* threefold-coordinated N with a dangling bond (bonded to two Si and one Ga) near Si3N4/GaN interfaces on polar GaN faces, 1.5 Å into the amorphous Si3N4 from interface 1, the Ga face, (0001), of GaN against Si3N4, total charge 0, reaction: N• + H2 → N-H + H: r²SCAN + transition-state theory with a kT/h prefactor (remark: one path at one site in one model; the released atom ends up bonded, not free; not checked against measurements) log10 of the zero-point-corrected reverse rate per second (at 125 °C) -7.7, log10 of the zero-point-corrected reverse rate per second (at 400 °C) 0.9
* regular O atom near the a-Al2O3/a-InGaZnO4 interface, 6.6 Å into the amorphous InGaZnO4 from interface 2, total charge +1, reaction: O-H → H on another O, sought towards the channel's middle: HSE06 + transition-state theory with a kT/h prefactor (remark: one path at one site in one model; may include a change elsewhere in the stack; the products have a lower arrangement; not checked against measurements) log10 of the zero-point-corrected reverse rate per second (at 125 °C) 5.6, log10 of the zero-point-corrected reverse rate per second (at 400 °C) 8.8
* Si dangling bond back-bonded to two Si and one O near the interface of the HfO2/SiO2/Si(001) stack, 0.5 Å into the Si from interface 4, the lower (001) face of Si against SiO2, total charge 0, reaction: Si-H + H2O → Si-OH + H2: r²SCAN+rVV10 + transition-state theory with a kT/h prefactor (remark: one path at one site in one model; more than one step, with one saddle converged; the products have a lower arrangement; not checked against measurements) log10 of the zero-point-corrected reverse rate per second (at 125 °C) -4.5, log10 of the zero-point-corrected reverse rate per second (at 400 °C) 2.9
* Si dangling bond back-bonded to two O atoms and one Si atom near the SiO2/Si0.75Ge0.25(110) interface (Si0.75Ge0.25 strained to Si), 1.4 Å into the amorphous SiO2 from interface 1, total charge 0, reaction: Si-H + H2O → Si-OH + H2: RPBE + transition-state theory with a kT/h prefactor (remark: one path at one site in one model; the products have a lower arrangement; not checked against measurements) log10 of the zero-point-corrected reverse rate per second (at 125 °C) -5.1, log10 of the zero-point-corrected reverse rate per second (at 400 °C) 2.5
* oxygen vacancy near the a-SiO2/a-InGaZnO4 interface, 2.2 Å into the amorphous InGaZnO4 from interface 1, total charge +1, reaction: H in the O vacancy → the vacancy + H on a nearby anion: r²SCAN + transition-state theory with a kT/h prefactor (remark: one path at one site in one model; may include a change elsewhere in the stack; the products have a lower arrangement; not checked against measurements) log10 of the zero-point-corrected reverse rate per second (at 125 °C) -1.7, log10 of the zero-point-corrected reverse rate per second (at 400 °C) 4.5
* vacant O site near the boundary between Al2SiO5 and GaN(0001), 5.0 Å into the amorphous Al2SiO5 from interface 1, the Ga face, (0001), of GaN against Al2SiO5, total charge +1, reaction: H in the O vacancy → the vacancy + H on a nearby anion: r²SCAN + transition-state theory with a kT/h prefactor (remark: one path at one site in one model; the products have a lower arrangement; not checked against measurements) log10 of the zero-point-corrected reverse rate per second (at 125 °C) 8.3, log10 of the zero-point-corrected reverse rate per second (at 400 °C) 10.4
* regular O atom near the a-HfO2/a-In2O3 interface, 1.0 Å into the amorphous HfO2 from interface 1, total charge +1, reaction: O-H → H on another O, sought towards the channel's middle: HISS + transition-state theory with a kT/h prefactor (remark: one path at one site in one model; not checked against measurements) log10 of the zero-point-corrected reverse rate per second (at 125 °C) 5.8, log10 of the zero-point-corrected reverse rate per second (at 400 °C) 9.0
* regular Si-O bond near the interface of SiO2 on the polar faces of GaN, 1.3 Å into the amorphous SiO2 from interface 1, the Ga face, (0001), of GaN against SiO2, total charge 0, reaction: Si-O + H2O → Si-OH + H-O: r²SCAN+rVV10 + transition-state theory with a kT/h prefactor (remark: one path at one site in one model; an end point may not be fully relaxed; more than one step, with one saddle converged; the products have a lower arrangement; not checked against measurements) log10 of the zero-point-corrected reverse rate per second (at 125 °C) -13.2, log10 of the zero-point-corrected reverse rate per second (at 400 °C) -2.3
* SiO2 on Si0.5Ge0.5(001) strained to Si, Si dangling bond (backed by two Si and one Ge, a model of the Pb1 centre) near the interface, 1.0 Å into the Si0.5Ge0.5 from interface 1, total charge +1, reaction: Si-H + H on an anion → bare Si + H2: r²SCAN + transition-state theory with a kT/h prefactor (remark: one path at one site in one model; the products have a lower arrangement; a lower spin state wasn't relaxed; the same calculation in HSE06 missed its lab check) log10 of the zero-point-corrected reverse rate per second (at 125 °C) 7.6, log10 of the zero-point-corrected reverse rate per second (at 400 °C) 10.0
* a regular Zn-O bond near the interface of amorphous Al2O3 on amorphous InGaZn4O7, 0.1 Å into the amorphous InGaZn4O7 from interface 2, total charge 0, reaction: Zn-O + H2O → Zn-OH + H-O: RPBE + transition-state theory with a kT/h prefactor (remark: one path at one site in one model; the bonds that change differ from those named; an end point may not be fully relaxed; more than one step, with one saddle converged; the path dips below its end; not checked against measurements) log10 of the zero-point-corrected reverse rate per second (at 125 °C) 0.7, log10 of the zero-point-corrected reverse rate per second (at 400 °C) 5.9
* regular O atom near the a-Al2O3/a-In3GaZn2O8 interface, 0.4 Å into the amorphous Al2O3 from interface 1, total charge +1, reaction: O-H → H on another O, sought towards the channel's middle: r²SCAN + transition-state theory with a kT/h prefactor (remark: one path at one site in one model; not checked against measurements) log10 of the zero-point-corrected reverse rate per second (at 125 °C) 2.4, log10 of the zero-point-corrected reverse rate per second (at 400 °C) 6.9
* a Ga dangling bond (backed by two As and one O) near the interface of Al2O3 on cation-terminated In0.5Ga0.5As(001), 0.5 Å into the In0.5Ga0.5As from interface 2, the lower cation-terminated (001) face of In0.5Ga0.5As against Al2O3, total charge 0, reaction: Ga-H + H′2 → Ga-H′ + HH′: HISS + transition-state theory with a kT/h prefactor (remark: one path at one site in one model; not checked against measurements) log10 of the zero-point-corrected reverse rate per second (at 125 °C) 2.4, log10 of the zero-point-corrected reverse rate per second (at 400 °C) 6.9
* near-interface N dangling bond with two N-Si back bonds in a nitrided-SiO2/Si(001) stack, 1.9 Å into the amorphous SiO2 from interface 2, total charge -1, reaction: N-H → bare N + H in a nearby bond: HISS + transition-state theory with a kT/h prefactor (remark: one path at one site in one model; the products have a lower arrangement; not checked against measurements) log10 of the zero-point-corrected reverse rate per second (at 125 °C) 10.3, log10 of the zero-point-corrected reverse rate per second (at 400 °C) 11.6
* threefold-coordinated N with a dangling bond (bonded to two Ga and one Al) near SiO2/Al0.25Ga0.75N interfaces on polar Al0.25Ga0.75N faces, 0.8 Å into the Al0.25Ga0.75N from interface 2, the N face, (000-1), of Al0.25Ga0.75N against SiO2, total charge 0, reaction: N• + H2 → N-H + H: RPBE + transition-state theory with a kT/h prefactor (remark: one path at one site in one model; not checked against measurements) log10 of the zero-point-corrected reverse rate per second (at 125 °C) 5.4, log10 of the zero-point-corrected reverse rate per second (at 400 °C) 8.7
* oxygen vacancy close to the interface between amorphous Al2O3 and (-201) β-Ga2O3, 5.0 Å into the amorphous Al2O3 from interface 1, total charge +1, reaction: H in the O vacancy → the vacancy + H on a nearby anion: HSE06 + transition-state theory with a kT/h prefactor (remark: one path at one site in one model; not checked against measurements) log10 of the zero-point-corrected reverse rate per second (at 125 °C) 6.6, log10 of the zero-point-corrected reverse rate per second (at 400 °C) 9.4
* Si dangling bond bonded to two C atoms and one N atom near the interface between nitrided SiO2 and 4H-SiC(11-20), 0.6 Å into the 4H-SiC from interface 1, total charge 0, reaction: Si-H + H′2 → Si-H′ + HH′: HSE06 + transition-state theory with a kT/h prefactor (remark: one path at one site in one model; an end point may not be fully relaxed; this method missed its lab check) log10 of the zero-point-corrected reverse rate per second (at 125 °C) -9.0, log10 of the zero-point-corrected reverse rate per second (at 400 °C) 0.2